Computed values

DFT (r2SCAN) gives tetragonal MoNi12Ge3 (space group No. 123) an Im ε_inter at ħω = 0.5 eV of 49, an Im ε_inter at ħω = 0.75 eV of 52, an Im ε_inter at ħω = 1 eV of 52, an Im ε_inter at ħω = 1.25 eV of 64, an Im ε_inter at ħω = 1.5 eV of 53 and an Im ε_inter at ħω = 2 eV of 30. DFT (r2SCAN) predicts that tetragonal La2Pd3CuGa4 (space group No. 115) has an Im ε_inter at ħω = 3 eV of 6.3 and an Im ε_inter at ħω = 5 eV of 6.5. r2SCAN+rVV10 gives La5Y3P8 (space group R-3m) an Im ε_inter at ħω = 0.5 eV of 7.4, an Im ε_inter at ħω = 0.75 eV of 10, an Im ε_inter at ħω = 1 eV of 9.8, an Im ε_inter at ħω = 1.25 eV of 9.0, an Im ε_inter at ħω = 1.5 eV of 8.7 and an Im ε_inter at ħω = 2 eV of 8.8. DFT (r2SCAN) predicts that monoclinic La3Ga4Si2 (space group No. 12) has an Im ε_inter at ħω = 3 eV of 16 and an Im ε_inter at ħω = 5 eV of 8.0. DFT (r2SCAN) predicts that monoclinic ScZr4Rh (space group No. 12) has an Im ε_inter at ħω = 0.5 eV of 73, an Im ε_inter at ħω = 0.75 eV of 61, an Im ε_inter at ħω = 1 eV of 47, an Im ε_inter at ħω = 1.25 eV of 40, an Im ε_inter at ħω = 1.5 eV of 31 and an Im ε_inter at ħω = 2 eV of 24. DFT (r2SCAN) predicts that orthorhombic Sc6MgIr5 (space group No. 71) has an Im ε_inter at ħω = 0.5 eV of 44, an Im ε_inter at ħω = 0.75 eV of 52, an Im ε_inter at ħω = 1 eV of 83, an Im ε_inter at ħω = 1.25 eV of 49, an Im ε_inter at ħω = 1.5 eV of 25 and an Im ε_inter at ħω = 2 eV of 11. DFT (r2SCAN) predicts that rhombohedral PdGa12Al6 (space group No. 148) has an Im ε_inter at ħω = 0.5 eV of 211, an Im ε_inter at ħω = 0.75 eV of 126, an Im ε_inter at ħω = 1 eV of 91, an Im ε_inter at ħω = 1.25 eV of 66, an Im ε_inter at ħω = 1.5 eV of 51 and an Im ε_inter at ħω = 2 eV of 32. DFT (r2SCAN) gives Rh4Cu3Sb (space group I4/mmm) an Im ε_inter at ħω = 0.5 eV of 68, an Im ε_inter at ħω = 0.75 eV of 35, an Im ε_inter at ħω = 1 eV of 29, an Im ε_inter at ħω = 1.25 eV of 25, an Im ε_inter at ħω = 1.5 eV of 23 and an Im ε_inter at ħω = 2 eV of 22. DFT (r2SCAN) predicts that Ag6SnBi (space group Pmm2) has an Im ε_inter at ħω = 3 eV of 13 and an Im ε_inter at ħω = 5 eV of 4.3. DFT (r2SCAN) gives orthorhombic BaPdH4 (space group No. 63) an Im ε_inter at ħω = 0.5 eV of 16, an Im ε_inter at ħω = 0.75 eV of 12, an Im ε_inter at ħω = 1 eV of 11, an Im ε_inter at ħω = 1.25 eV of 9.7, an Im ε_inter at ħω = 1.5 eV of 6.9 and an Im ε_inter at ħω = 2 eV of 2.8. DFT (r2SCAN) predicts that orthorhombic Ca4Au10In3 (space group No. 64) has an Im ε_inter at ħω = 3 eV of 6.2 and an Im ε_inter at ħω = 5 eV of 5.0. DFT (r2SCAN) predicts that orthorhombic Zr2RhB6 (space group No. 55) has an Im ε_inter at ħω = 0.5 eV of 86, an Im ε_inter at ħω = 0.75 eV of 51, an Im ε_inter at ħω = 1 eV of 39, an Im ε_inter at ħω = 1.25 eV of 28, an Im ε_inter at ħω = 1.5 eV of 21 and an Im ε_inter at ħω = 2 eV of 17. DFT (r2SCAN) gives tetragonal TaRh5Al4 (space group No. 123) an Im ε_inter at ħω = 3 eV of 13 and an Im ε_inter at ħω = 5 eV of 7.9. DFT (r2SCAN) predicts that YMgPd2In4 (space group Amm2) has an Im ε_inter at ħω = 3 eV of 13 and an Im ε_inter at ħω = 5 eV of 5.0. DFT (r2SCAN) predicts that hexagonal ZrTi6Sb6 (space group No. 191) has an Im ε_inter at ħω = 0.5 eV of 43, an Im ε_inter at ħω = 0.75 eV of 43, an Im ε_inter at ħω = 1 eV of 40, an Im ε_inter at ħω = 1.25 eV of 28, an Im ε_inter at ħω = 1.5 eV of 22 and an Im ε_inter at ħω = 2 eV of 19. DFT (r2SCAN) gives Hf3Zr3NiSn2 (space group P-62m) an Im ε_inter at ħω = 0.5 eV of 48, an Im ε_inter at ħω = 0.75 eV of 25, an Im ε_inter at ħω = 1 eV of 20, an Im ε_inter at ħω = 1.25 eV of 22, an Im ε_inter at ħω = 1.5 eV of 25 and an Im ε_inter at ħω = 2 eV of 17. DFT (r2SCAN) predicts that tetragonal Pd2AuAl2 (space group No. 127) has an Im ε_inter at ħω = 3 eV of 15 and an Im ε_inter at ħω = 5 eV of 5.2. DFT (r2SCAN) gives tetragonal Rh2ZrIn (space group No. 139) an Im ε_inter at ħω = 0.5 eV of 19, an Im ε_inter at ħω = 0.75 eV of 18, an Im ε_inter at ħω = 1 eV of 18, an Im ε_inter at ħω = 1.25 eV of 18, an Im ε_inter at ħω = 1.5 eV of 19 and an Im ε_inter at ħω = 2 eV of 21. DFT (r2SCAN) predicts that Sr3Rh7P2 (space group R-3m) has an Im ε_inter at ħω = 3 eV of 11 and an Im ε_inter at ħω = 5 eV of 6.5. DFT (r2SCAN) gives tetragonal ZnGaAl2 (space group No. 123) an Im ε_inter at ħω = 0.5 eV of 72, an Im ε_inter at ħω = 0.75 eV of 65, an Im ε_inter at ħω = 1 eV of 24, an Im ε_inter at ħω = 1.25 eV of 21, an Im ε_inter at ħω = 1.5 eV of 41 and an Im ε_inter at ħω = 2 eV of 28. DFT (r2SCAN) gives ZrVZn4 (space group F-43m) an Im ε_inter at ħω = 3 eV of 16 and an Im ε_inter at ħω = 5 eV of 8.3. DFT (r2SCAN) predicts that cubic Fe15Pd (space group No. 221) has an Im ε_inter at ħω = 3 eV of 15 and an Im ε_inter at ħω = 5 eV of 5.5. DFT (r2SCAN) predicts that orthorhombic PdZn2In (space group No. 63) has an Im ε_inter at ħω = 0.5 eV of 93, an Im ε_inter at ħω = 0.75 eV of 50, an Im ε_inter at ħω = 1 eV of 34, an Im ε_inter at ħω = 1.25 eV of 25, an Im ε_inter at ħω = 1.5 eV of 20 and an Im ε_inter at ħω = 2 eV of 17. DFT (r2SCAN) gives monoclinic Sc4Mg5Ni2 (space group No. 10) an Im ε_inter at ħω = 0.5 eV of 109, an Im ε_inter at ħω = 0.75 eV of 64, an Im ε_inter at ħω = 1 eV of 37, an Im ε_inter at ħω = 1.25 eV of 23, an Im ε_inter at ħω = 1.5 eV of 16 and an Im ε_inter at ħω = 2 eV of 12.